Simulation summary

According to PBE, CdMg2ZnO4 (Pm) has a computed VBM–CBM gap of 1.5 eV.

At the rev-vdW-DF2 level, NbWS₃Se (P3m1, No. 156) (+3% (0001) biaxial strain, out-of-plane dimension fixed) shows a computed VBM–CBM gap of 0.0 eV.

At the HSE06@PBE level, CuPt-ordered InGaP2 (R3m) (at 1 GPa) shows a computed VBM–CBM gap of 1.5 eV. In the lab, Ga0.5In0.5P (CuPt-ordered, R3m) at ambient pressure shows a band gap of 1.85 eV (298 K, ordered alloy, smallest gap observed).

According to PBEsol, Li₂CuBi (Fm3̄m, No. 225) has a computed VBM–CBM gap of 0.0 eV.

At the PBEsol0 level, Sn4SeTe3 (R-3m) shows a computed VBM–CBM gap of 0.2 eV.

According to PBE0, Bi₂InGaO₆ (P6̄m2, No. 187) has a computed VBM–CBM gap of 3.0 eV.

At the PBE level, ZrGeO₄ (Cmmm, No. 65) (at 6 GPa) shows a computed VBM–CBM gap of 1.6 eV.

According to HSE06@PBE, Y₃TaO₇ (Cmcm, No. 63) (at 16 GPa) has a computed VBM–CBM gap of 5.4 eV.

According to WC, Hf₂GeSiO₈ (I4̄, No. 82) has a computed VBM–CBM gap of 4.2 eV.

According to r²SCAN+rVV10, HfZrTiN₃ (P3m1, No. 156) (+1.5% equibiaxial strain in (0001)) has a computed VBM–CBM gap of 0.0 eV.

According to r2SCAN, rhombohedral BiAlO₃ (R3c, No. 161) (-3% equibiaxial strain in (0001)) has a computed VBM–CBM gap of 3.4 eV.

According to PBEsol+U, MgCdZn₂O₄ (P3m1, No. 156) (+1.5% equibiaxial strain in (0001)) has a computed VBM–CBM gap of 0.5 eV.

According to PBEsol, cubic BaTiO3 (Pm-3m) (+1.5% shear strain between [001] and [110]) has a computed VBM–CBM gap of 1.7 eV. In the lab, unstrained BaTiO3 (Pm-3m) shows a band gap of 3.41 eV (thermal gap from high-temperature equilibrium conductivity (above 600 C), conductivity minimum vs PO2).

According to r2SCAN, BaSrO₂ (P4/mmm, No. 123) (at 12 GPa) has a computed VBM–CBM gap of 2.2 eV.

At the HSE06@PBE level, MgZnO₂ (P4/mmm, No. 123) (-2.25% equibiaxial strain in (100)) shows a computed VBM–CBM gap of 3.4 eV. In experiments on Mg0.5Zn0.5O (alloy), the band gap is 4.5 eV (film, metastable solid solution).

According to revTPSS, NbMoO₅ (I4mm, No. 107) has a computed VBM–CBM gap of 0.0 eV.

At the PBEsol level, IrCo5 (C2/m) (+1% uniaxial strain along [100]) shows a computed VBM–CBM gap of 0.0 eV.

According to HSE06@PBE, LiAuS (Fddd) (+2% biaxial strain in the (100) plane) has a computed VBM–CBM gap of 2.1 eV.

According to HSE06@PBE, GeHf5N8 (F-43m) has a computed VBM–CBM gap of 1.8 eV.

According to vdW-DF2, LiPtGa2 (Fm-3m) has a computed VBM–CBM gap of 0.0 eV.

At the GFN1-xTB (tight binding) level, SiGe (Imm2, No. 44) shows a computed VBM–CBM gap of 0.3 eV. Experiment gives Si0.5Ge0.5 (alloy, amorphous) an optical gap of 1.43 eV (film, hydrogenated a-Si,Ge:H, about 50 at.% Ge, magnetron sputtered, Tauc plot).

According to LDA, SnZnS2 (R-3m) (+2% uniaxial strain along [0001]) has a computed VBM–CBM gap of 0.8 eV.

According to HSE06@PBE, WMoSe2Te2 (P3m1) (at 0.5 GPa) has a computed VBM–CBM gap of 0.9 eV.

According to PBE0@PBE, cubic K2SnCl6 (Fm-3m) has a computed VBM–CBM gap of 4.5 eV.

According to HSE06, Al₅P₂As₃ (I4̄m2, No. 119) (uniaxial strain ∥ [100]: +2%) has a computed VBM–CBM gap of 2.0 eV.

At the PBE+D3(BJ) level, GaAl₆P₇ (R3m, No. 160) shows a computed VBM–CBM gap of 1.5 eV.

According to PBE0@PBE, an ultrathin sheet of AuHO₂ has a computed VBM–CBM gap of 3.8 eV.

At the rSCAN level, KIO₃ (P1, No. 1) shows a computed VBM–CBM gap of 3.3 eV. In experiments on it, the optical gap is 4.02 eV (single crystal, 298 K, optical absorption edge).

At the PBE+SOC level, an ultrathin sheet of TaSe₂ shows a computed VBM–CBM gap of 0.0 eV.

At the PBE+D3(BJ) level, InBP₂ (R3m, No. 160) (remark: doubtful: so small a gap may close between the k-points) shows a computed VBM–CBM gap of 0.0 eV.

At the PBE0@PBE level, Li₄PbO₄ (Cmcm, No. 63) shows a computed VBM–CBM gap of 3.7 eV.

At the PBEsol level, In5P4Sb (R3m) (-3% biaxial strain in the (0001) plane, other dimensions held) shows a computed VBM–CBM gap of 0.0 eV.